Calculated properties

YPd4Ga6 (P-6m2) | r²SCAN | imaginary dielectric function ε2 (interband only) at 3 eV: 8.7 | imaginary dielectric function ε2 (interband only) at 5 eV: 7.0
Cu4Au3Ga2 (C2/m) | r²SCAN | imaginary dielectric function ε2 (interband only) at 0.5 eV: 125 | imaginary dielectric function ε2 (interband only) at 0.75 eV: 61 | imaginary dielectric function ε2 (interband only) at 1 eV: 36 | imaginary dielectric function ε2 (interband only) at 1.25 eV: 24 | imaginary dielectric function ε2 (interband only) at 1.5 eV: 17 | imaginary dielectric function ε2 (interband only) at 2 eV: 12
Ta2MoCo (Fm-3m) | r²SCAN | imaginary dielectric function ε2 (interband only) at 0.5 eV: 13 | imaginary dielectric function ε2 (interband only) at 0.75 eV: 18 | imaginary dielectric function ε2 (interband only) at 1 eV: 20 | imaginary dielectric function ε2 (interband only) at 1.25 eV: 29 | imaginary dielectric function ε2 (interband only) at 1.5 eV: 35 | imaginary dielectric function ε2 (interband only) at 2 eV: 32
BaBi2Sb (P4/mmm) | r2SCAN+rVV10 | imaginary dielectric function ε2 (interband only) at 3 eV: 7.3 | imaginary dielectric function ε2 (interband only) at 5 eV: 3.9